We ran HSE06 on Ti3Al7 [#12] (remark: doubtful: it includes the strain energy of another functional's geometry) and found that its enthalpy of formation is -0.46 eV atom⁻¹. When Mg2ZrO4 [C2/m] is calculated with HSE06, the enthalpy of formation is -3.07 eV atom⁻¹. When Sb2OS2 [Cmc21] is calculated with r2SCAN, the enthalpy of formation is -0.58 eV atom⁻¹. We ran LDA on YHf4Ru5 [P4/mmm] (remark: doubtful: it includes the strain energy of another functional's geometry) and found that its enthalpy of formation is -0.71 eV atom⁻¹. When Mg2InCuAl3Ge2 [Amm2] is calculated with PBEsol+D3(BJ), the enthalpy of formation is -0.12 eV atom⁻¹. We ran PBEsol on CsRbCd8P4Bi2 [#12] and found that its enthalpy of formation is -0.13 eV atom⁻¹. We ran HSE06 on La2Au2Al [P4/mbm] (remark: doubtful: it includes the strain energy of another functional's geometry) and found that its enthalpy of formation is -0.74 eV atom⁻¹. We ran HSE06 on Au4Al3 [#139] (remark: doubtful: it includes the strain energy of another functional's geometry) and found that its enthalpy of formation is -0.38 eV atom⁻¹. We ran PBEsol on MgHg4Se3STe [#20] and found that its enthalpy of formation is -0.39 eV atom⁻¹. We ran PBEsol on TaTi3P4 [#5] and found that its enthalpy of formation is -1.07 eV atom⁻¹. We ran WC on Au2CdO4 [#88] (remark: doubtful: it includes the strain energy of another functional's geometry) and found that its enthalpy of formation is -0.47 eV atom⁻¹. We ran r2SCAN on Mn2Au10AlIn [#139] and found that its enthalpy of formation is -0.19 eV atom⁻¹.